| compound | space group | system | theory | remark | result |
|---|---|---|---|---|---|
| BiIn7Se20 | Cm | (100) surface | r²SCAN+rVV10 | perhaps lowered by a distortion | specific surface energy 0.18 J m⁻² |
| SrWN3 | P1 | - | HSE06 | - | calculated band gap 2.01 eV |